Ge3 Se2 Te1 (P3m1) | r2SCAN, over all directions | effective mass of electrons: 0.21 mₑ
TbCoO3 (Pnma) | r2SCAN+rVV10, without spin-orbit coupling, over all directions | effective mass of electrons: 1.68 mₑ
Al2 O7 Si2 (C2/c) | r2SCAN+rVV10 | effective mass of electrons: 0.44 mₑ
Ge1 Mg2 N4 Sn1 (Pc) | DFT-r2SCAN | effective mass of electrons: 0.24 mₑ
CsGdZnTe3 (Cmcm) | r2SCAN+rVV10 | effective mass of electrons: 0.80 mₑ
Mg4 O5 V1 (C2/m) | r2SCAN+rVV10 | effective mass of electrons: 0.39 mₑ
Ba3 N8 O6 P6 (P-3) | HSE06 with spin-orbit coupling where it matters, over all directions | effective mass of electrons: 1.25 mₑ
cadmium selenide (P63mc) | r2SCAN+rVV10 | effective mass of electrons: 0.10 mₑ [experimental value: CdSe (wurtzite, P63mc): electron mass = 0.13 m_e (300 K)]
monocalcium aluminate (P21/m) | HSE06 with spin-orbit coupling where it matters, over all directions | effective mass of electrons: 0.78 mₑ
Ba3 O6 Sc2 (I4/mmm) | r2SCAN+rVV10 | effective mass of electrons: 1.10 mₑ
As2 Ba1 O8 Pt1 (C2/m) | r2SCAN, without spin-orbit coupling, over all directions | effective mass of electrons: 1.76 mₑ
Cr1 Ho3 O6 (R-3) | r2SCAN+rVV10 | effective mass of electrons: 3.29 mₑ
Sr2DyRuO6 (C2/m) | r2SCAN+rVV10 | effective mass of electrons: 0.91 mₑ
Mn4 O9 Ta2 (P-3c1) | r2SCAN+U, without spin-orbit coupling, over all directions | effective mass of electrons: 1.23 mₑ
2H-copper aluminum oxide | r2SCAN+rVV10 | effective mass of electrons: 0.75 mₑ
Au1 O8 Rb1 Se2 (C2/m) | DFT-r2SCAN | effective mass of electrons: 2.03 mₑ